r2SCAN gives La5Cu2Al (No. 140) a shear modulus of 14.2 GPa, an E-modulus of 38.2 GPa, a Poisson's coefficient ν of 0.34, a ρ_calc of 6.17 g/cm³, a bulk modulus under hydrostatic loading of 39.9 GPa and a universal anisotropic index of 0.13.